{"formula": "gaseous NClBr", "case": "name: bromochloronitrogen", "xc": "binary-encounter-Bethe (BEB) theory on G0W0 levels//ωB97X-D3(BJ)", "remark": "not checked against measurements", "total electron-impact ionization cross section at 100 eV [Å²]": 8.85, "total electron-impact ionization cross section at 200 eV [Å²]": 6.88, "total electron-impact ionization cross section at 500 eV [Å²]": 3.96, "total electron-impact ionization cross section at 1000 eV [Å²]": 2.38}
{"formula": "gaseous YCl3", "case": "name: yttrium trichloride", "xc": "binary-encounter-Bethe (BEB) theory on G0W0 levels//ωB97X-D3(BJ)", "remark": "not checked against measurements", "total electron-impact ionization cross section at 100 eV [Å²]": 13.9, "total electron-impact ionization cross section at 200 eV [Å²]": 10.7, "total electron-impact ionization cross section at 500 eV [Å²]": 6.09, "total electron-impact ionization cross section at 1000 eV [Å²]": 3.65}
{"formula": "gaseous GaCl2(hfac)", "case": "name: dichloro(hexafluoroacetylacetonato)gallium", "xc": "binary-encounter-Bethe (BEB) theory on Hartree-Fock orbitals with an ωB97M-V threshold", "remark": "not checked against measurements", "total electron-impact ionization cross section at 100 eV [Å²]": 22.0, "total electron-impact ionization cross section at 200 eV [Å²]": 19.5, "total electron-impact ionization cross section at 500 eV [Å²]": 12.6, "total electron-impact ionization cross section at 1000 eV [Å²]": 8.01}
{"formula": "gaseous Ta(O)H(OiPr)2", "case": "name: hydridodiisopropoxooxotantalum", "xc": "binary-encounter-Bethe (BEB) theory on G0W0 levels//ωB97X-D3(BJ)", "remark": "not checked against measurements", "total electron-impact ionization cross section at 100 eV [Å²]": 26.6, "total electron-impact ionization cross section at 200 eV [Å²]": 21.6, "total electron-impact ionization cross section at 500 eV [Å²]": 12.9, "total electron-impact ionization cross section at 1000 eV [Å²]": 7.87}
{"formula": "gaseous RuH2F2", "case": "name: difluorodihydridoruthenium", "xc": "binary-encounter-Bethe (BEB) theory on G0W0 levels//ωB97X-D3(BJ)", "remark": "not checked against measurements", "total electron-impact ionization cross section at 100 eV [Å²]": 8.50, "total electron-impact ionization cross section at 200 eV [Å²]": 7.42, "total electron-impact ionization cross section at 500 eV [Å²]": 4.73, "total electron-impact ionization cross section at 1000 eV [Å²]": 2.97}
{"formula": "gaseous SnMe3Cl", "case": "name: chlorotrimethyltin", "xc": "binary-encounter-Bethe (BEB) theory on G0W0 levels//ωB97X-D3(BJ)", "remark": "not checked against measurements", "total electron-impact ionization cross section at 100 eV [Å²]": 16.4, "total electron-impact ionization cross section at 200 eV [Å²]": 12.5, "total electron-impact ionization cross section at 500 eV [Å²]": 7.13, "total electron-impact ionization cross section at 1000 eV [Å²]": 4.26}
{"formula": "gaseous Ti(CH2tBu)Cl3", "case": "name: trichloro(neopentyl)titanium", "xc": "binary-encounter-Bethe (BEB) theory on G0W0 levels//ωB97X-D3(BJ)", "remark": "not checked against measurements", "total electron-impact ionization cross section at 100 eV [Å²]": 27.1, "total electron-impact ionization cross section at 200 eV [Å²]": 21.2, "total electron-impact ionization cross section at 500 eV [Å²]": 12.3, "total electron-impact ionization cross section at 1000 eV [Å²]": 7.44}
{"formula": "gaseous ZrHCl3", "case": "name: trichlorohydridozirconium", "xc": "binary-encounter-Bethe (BEB) theory on G0W0 levels//ωB97X-D3(BJ)", "remark": "not checked against measurements", "total electron-impact ionization cross section at 100 eV [Å²]": 14.0, "total electron-impact ionization cross section at 200 eV [Å²]": 10.8, "total electron-impact ionization cross section at 500 eV [Å²]": 6.23, "total electron-impact ionization cross section at 1000 eV [Å²]": 3.74}